## the gas-phase ligand exchange Cu(iPr-amd) + SiH2Cl2 → CuH + SiHCl2N(C(CH3)(NCH(CH3)2))(CH(CH3)2), iPr-amd: N,N'-diisopropylacetamidinate
PW6B95-D3(BJ)//ωB97X-D3(BJ) results
remark: not checked against measurements
enthalpic barrier at 298 K from infinitely separated reactants along the singlet reaction path: -10.0 kJ/mol

## nitrogen-deficient layered hexagonal AlN (no buckling allowed) with Mg at a cation fraction of 18.8% compensated by vacancies at 6.25% of the nitrogen positions, stress-free, one quasi-random Al39Mg9N45 cell
r²SCAN results
remark: the same calculation in HSE06 missed its lab check
computed bandgap (counting any defect levels): 0.9 eV

## baddeleyite (zirconia), C replacing O neighboring Mg replacing Zr, charge +1, spin 1/2, on the O site with 3 Zr at a mean 2.09 Å, about C1 symmetry, nucleus: Zr with 7 O at 2.05 to 2.30 Å, 3.0 Å from the atom with the most spin
PBEsol on HSE06 geometries results
remark: this charge is never the stable one; the isotropic part is numerically unsure by about 3 MHz; the isotropic part lacks core polarization
⁹¹Zr isotropic hyperfine coupling constant: -26.7 MHz

## hydroxylated α-Al₂O₃(0001) surface with 15.3 bridging OH groups per nm², band of the C-H stretch of CH bonded to two C and Ru (the lower in wavenumber of 2 such; 3 modes per cell) at the reacting site after the step Ru(chd)(CO)3 → Ru(chd)(CO)2* + CO (chd = 1,3-cyclohexadiene), 1.4 nm² cell
r2SCAN+rVV10 results
remark: such values missed their lab check in r2SCAN+rVV10; the product may have lower forms
ω_harm (lowest mode of the band): 3109 cm-1
harmonic wave number of the uppermost mode in the band: 3124 cm-1

## TiO₂ (titanium dioxide) (space group P4₂/mnm), (001)-oriented surface, rutile-type structure, 17.7 Å slab, relaxed in the 1×1 cell, cut between atomic planes 1.48 Å apart, with Ti and O outermost on both sides, for the Ti atom 1.22 Å below the outermost atom
r²SCAN results
remark: may depend on the slab's thickness
atomic displacement along the outward surface normal from the bulk-truncated position: 0.34 angstrom
in-plane displacement from the bulk position: 0.00 angstrom
q_Bader: 2.33 e
minimum Ti-O distance: 1.848 angstrom

## F-substituted hydroxylated MgO(111) (13.1 bridging OH/nm² before substitution, 9.8 OH/nm² replaced), removal of one surface atom as MgF2(g), 0.92 nm² cell
HSE06//r2SCAN+rVV10 results
remark: not checked against measurements; an upper bound
minimum removal energy over the sites sampled, any ligands coming from the surface: 6.17 eV

## 4H-silicon carbide, Be replacing Si neighboring Sc replacing Si, 4H polytype, charge -2, spin 1/2, on the hexagonal site of Si and the quasi-cubic site of Si, about Cs symmetry, nucleus: Si with 4 C at 1.86 to 1.89 Å, 4.5 Å from the atom with the most spin, mean of 2 alike
PBEsol on HSE06 geometries results
remark: the isotropic part lacks core polarization
²⁹Si a_iso: -7.77 MHz
A_dip(²⁹Si) (A∥ = A_iso + 2A_dip): -1.70 MHz

## near-interface V_O–N defect in the m-HfO₂(001)/a-SiO₂ stack, 0.7 Å into the monoclinic HfO2 from interface 1
HSE06 results
remark: one site in one model
total spin magnetisation in charge state 0: 1 Bohr magnetons
closest-neighbor bond length of the N atom, to Si, charge state 0: 1.954 angstrom
IAO partial charge on N (charge state 0): -0.69 e
peak single-atom spin from Hirshfeld population analysis, on N, in the 0 charge state: 0.72 Bohr magnetons